* bare W(110) surface, ZrCl4 adsorbed, 1.13 nm² cell: r2SCAN+rVV10 (remark: the adsorbed molecule has a nearly broken bond) d(Zr_ads–W_surf), shortest 2.74 Å, d(Cl_ads–W_surf), shortest 2.55 Å, Δd_max(Zr–Cl)/d_0 upon adsorption 26 %, Bader net charge of the adsorbate -1.02 e